DFT-r2SCAN gives ZnMgGeS4 (I-4) (+2.4% uniaxial strain along [110], other dimensions held) an average nearest-neighbour interatomic distance of 2.284 Å, a shortest bond length from Zn to its first coordination sphere of 2.342 Å and a d_max from Zn to its first coordination shell of 2.344 Å.
DFT-PBEsol gives YInGa (P3m1) (on the lattice of LaInGa) an average nearest-neighbour interatomic distance of 2.838 Å and an Y-site bond length averaged over the 12 nearest neighbours of 3.417 Å.
DFT-r2SCAN predicts that Al7P3As3Sb (R3m) (on the lattice of Ga7P3As3Sb) has an average nearest-neighbour interatomic distance of 2.414 Å and an Al-site bond length averaged over the 4 nearest neighbours of 2.445 Å.
r2SCAN+rVV10 gives Pb2TeBr2 (R-3m) (on the lattice of Pb2TeI2) an average nearest-neighbour interatomic distance of 3.115 Å and a Br-site bond length averaged over the 3 nearest neighbours of 3.076 Å.
DFT-r2SCAN predicts that PbCoFeMo (F-43m) (on the lattice of CrFeCoPb) has an average nearest-neighbour interatomic distance of 2.644 Å and a Mo-site bond length averaged over the 8 nearest neighbours of 2.644 Å.
r2SCAN+rVV10 predicts that SnGeO2 (P4/nmm) (+2% uniaxial strain along [100], other dimensions held) has an average nearest-neighbour interatomic distance of 2.138 Å, a shortest bond length from Sn to its first coordination sphere of 2.193 Å and a d_max from Sn to its first coordination shell of 2.204 Å.
DFT-r2SCAN predicts that AlGaAu2Ca (I-4m2) (on the lattice of CaZn2GaAl) has an average nearest-neighbour interatomic distance of 2.657 Å and an Au-site bond length averaged over the 5 nearest neighbours of 2.552 Å.
rVV10 gives CoNiS2 (P-4m2) (+1.5% uniaxial strain along [100], other dimensions held) an average nearest-neighbour interatomic distance of 2.233 Å, a shortest bond length from S to its first coordination sphere of 2.233 Å and a d_max from S to its first coordination shell of 2.238 Å.
DFT-r2SCAN gives Zn2GeO4 (I-42d) (on the lattice of Zn2SiO4) an average nearest-neighbour interatomic distance of 1.801 Å and a Ge-site bond length averaged over the 4 nearest neighbours of 1.748 Å.
DFT-r2SCAN gives BaHfV2O8 (P-3m1) (+2% biaxial strain in the (10-10) plane, other dimensions held) an average nearest-neighbour interatomic distance of 1.830 Å, a shortest bond length from Ba to its first coordination sphere of 2.903 Å and a d_max from Ba to its first coordination shell of 2.931 Å.
DFT-r2SCAN predicts that fluorite-type Al2Pt (+2.4% uniaxial strain along [111], other dimensions held) has an average nearest-neighbour interatomic distance of 2.572 Å, a shortest bond length from Al to its first coordination sphere of 2.572 Å and a d_max from Al to its first coordination shell of 2.595 Å.
r2SCAN+rVV10 gives Sr2HgI4 (R-3m) (on the lattice of Ca2HgI4) an average nearest-neighbour interatomic distance of 3.298 Å and a Sr-site bond length averaged over the 6 nearest neighbours of 3.218 Å.
DFT-r2SCAN gives HfB (Cmcm) (on the lattice of NbB) an average nearest-neighbour interatomic distance of 2.144 Å and a Hf-site bond length averaged over the 7 nearest neighbours of 2.439 Å.
DFT-r2SCAN predicts that ZnCdMg2Te4 (Pmm2) (+1.12% shear strain between [010] and [100]) has an average nearest-neighbour interatomic distance of 2.732 Å, a shortest bond length from Te to its first coordination sphere of 2.662 Å and a d_max from Te to its first coordination shell of 2.844 Å.
DFT-r2SCAN gives BaYZn2Ge2 (P-3m1) (on the lattice of BaCaZn2Ge2) an average nearest-neighbour interatomic distance of 2.785 Å and an Y-site bond length averaged over the 12 nearest neighbours of 3.153 Å.
DFT-r2SCAN gives LuLa3O6 (P3m1) (+3.6% uniaxial strain along [0001], other dimensions held) an average nearest-neighbour interatomic distance of 2.367 Å, a shortest bond length from Lu to its first coordination sphere of 2.180 Å and a d_max from Lu to its first coordination shell of 2.264 Å.